Simulation summary

We ran hybrid DFT (HSE06) on AlB2-type YB2 (space group P6/mmm) and found that its DOS within ~0.4 eV of E_F is 0.247 states/eV per atom.

When a Pt_{Ni} center in TaNbNi intermetallic (space group Fmmm) (1 in 12) is calculated with DFT (r2SCAN), the DOS within ~0.4 eV of E_F is 0.900 states/eV per atom.

We ran vdW-DF2 on ZrPtSi2 (space group P21/m) and found that its DOS within ~0.4 eV of E_F is 0.258 states/eV per atom.

We ran DFT (r2SCAN) on a Hf_{Ti} center (14-fold site) in ordered TiFe2Al0.5Ga0.5 (space group Pmma) (12.5% Hf) (remark: doubtful: the cells may be in different spin or electronic states, so their differences needn't come from the stated change) and found that its DOS within ~0.4 eV of E_F is 0.754 states/eV per atom, its spin polarization near the Fermi level is -32.02 %, its total spin magnetic moment of the cell is 22.71 μ_B and its maximum spin magnetic moment on a single atom is 2.312 μ_B.

When N substituting for Ge (site 3 of 6) in Sn3Ge3Si (space group Cm) (8.33% N) is calculated with mBEEF, the DOS within ~0.4 eV of E_F is 0.165 states/eV per atom.

When a neutral Ga_{Cu} center (5-fold site) in Ca2Cu3ZnGa4 intermetallic (space group P-4m2) (30-atom cell) is calculated with DFT-PBEsol, the DOS within ~0.4 eV of E_F is 0.397 states/eV per atom.

When zirconium oxide (Zr3O) (space group R-3c) is calculated with DFT-PBEsol, the DOS within ~0.4 eV of E_F is 0.609 states/eV per atom.

We ran WC on Be substituting for Al (site 1 of 2) in D022 NbAl3 (space group I4/mmm) (16.7% Be) and found that its DOS within ~0.4 eV of E_F is 0.324 states/eV per atom.

We ran DFT-PBEsol on a Na_{Si} center in β1-Ni3Si (1 in 8) and found that its DOS within ~0.4 eV of E_F is 0.832 states/eV per atom, its spin polarization near the Fermi level is -3.18 % and its maximum spin magnetic moment on a single atom is 0.033 μ_B.

We ran rev-vdW-DF2 on a neutral B_{i} center in hafnium zirconium niobium nitride (HfZr3NbN5) (space group R3m) (30-atom cell) and found that its DOS within ~0.4 eV of E_F is 0.304 states/eV per atom.

We ran DFT (LDA) on a neutral W vacancy (next to 9 Al and 3 Cu) in W2AgCuAl8 (space group P312) (36-atom cell) and found that its DOS within ~0.4 eV of E_F is 0.482 states/eV per atom.

We ran DFT (r2SCAN) on a Pd_{Pt} center (5-fold site) in LaPt2Ga intermetallic (space group Pnma) (1 in 16) and found that its DOS within ~0.4 eV of E_F is 0.489 states/eV per atom.

We ran vdW-DF-cx on Cl substituting for O in Sr3AlO (space group Pm-3m) (1 in 8) and found that its DOS within ~0.4 eV of E_F is 0.635 states/eV per atom.

We ran DFT (r2SCAN) on a neutral Va_{Te} center (site 1 of 2) in Y8As3Te4S (space group R-3m) (32-atom cell) and found that its DOS within ~0.4 eV of E_F is 0.391 states/eV per atom.

We ran HISS on a neutral Va_{Mg} center in MgZrPdZn intermetallic (space group F-43m) (32-atom cell) and found that its DOS within ~0.4 eV of E_F is 0.403 states/eV per atom.

When a Cd_{In} center (site 2 of 6) in In6GaN2As5 (space group Cm) (1 in 18) is calculated with BEEF-vdW, the DOS within ~0.4 eV of E_F is 0.149 states/eV per atom.